DFT results

Crystal & Case & Theory & Remark & Result \\
\hline
a-HfO$_{2}$ with 6.7 OH per nm², modified by swapping OH for Cl at 1.7 per nm² & recoil ejection of Cl from the surface, Cl bonded to 2 Hf atoms of the slab and 2.32 Å lower than the highest atom, initial velocity along the outward normal, 1.19 nm² supercell, T = 0 K & r2SCAN & not checked against measurements; a learned potential made the glass & frozen-atom removal energy (to take neutral Cl far away with every atom frozen) 5.76 eV \\
Si(110) surface capped with one H per outermost atom and then modified by adding HF at an areal density of 3.2 nm⁻² & recoil ejection of SiF3 from the surface, entire SiF$_{3}$ fragment knocked perpendicularly away from the surface, initially held by 1 Si–Si bond with its Si atom 0.97 Å lower than the highest atom, lateral cell area 1.25 nm², 0 K & HSE06 on r²SCAN geometries & the same calculation in r2SCAN missed its lab check on differences between elements' cohesive energies & frozen-atom removal energy (to take neutral SiF3 far away with every atom frozen) 3.20 eV \\